Computed values

At the r2SCAN molecular dynamics level, the recoil ejection of TiO2 from the surface of initially bare TiN(100), with N replaced by O at 5.6 per nm² (E_kick = 17.42 eV away from the surface along its normal, on TiO2 as a whole incl. bridging ligands, single run, 3 Ti-N and 8 O-Ti anchoring bonds, Ti 0.27 Å below the topmost atom, 0.71 nm² cell, 0 K) shows a maximum substrate atom displacement at the moment of TiO2 escape of 0.30 angstrom.
At the r2SCAN molecular dynamics level, the recoil ejection of SiF from the surface of α-cristobalite SiO2(101) surface with 4.9 F atoms per nm² (kick 50° from the outward normal at a random open azimuth to the group SiF as a whole, which has 3 Si-O bonds to the surface and whose Si lies 1.45 Å below the highest atom, 1.63 nm² cell at 0 K, one trajectory after a recoil of 29.55 eV) shows a maximum substrate atom displacement at the moment of SiF escape of 0.86 angstrom.
At the r2SCAN molecular dynamics level, the recoil ejection of CuCl from the surface of Cu(100), with half a layer of Cl in fourfold hollows (c(2×2)) (outward-normal kick to the whole CuCl group incl. shared ligands, 8 Cu-Cu, 1 Cu-Cl and 3 Cl-Cu bonds to the surface, Cu 1.66 Å below the highest atom, 1.01 nm² cell, 0 K, single trajectory at 6.222 eV recoil) shows a maximum substrate atom displacement at the moment of CuCl escape of 3.40 angstrom.